Pt1 W1 (Pmma) / PBEsol / computed band gap Eg 0.0 eV
MgTeMoO6 (P21212), sheet, 2 layers / rVV10 / computed band gap Eg 3.0 eV
La1 Sc5 Zn4 (P4/mmm), (110) facet, 7.0 Å thick / HSE06 / computed band gap Eg 0.0 eV
Ag1 I1 Te1 (C2/m), (010) facet, 4.2 Å thick / HISS+SOC / computed band gap Eg 0.9 eV